[DFT (PBEsol)] HfFePd6 intermetallic (P4/mmm), Pd_Hf^0 defect, 32-atom cell: mean radial displacement of the defect's first coordination shell (positive outward) = 0.007 Å, maximum host-atom displacement Δr_max = 0.011 Å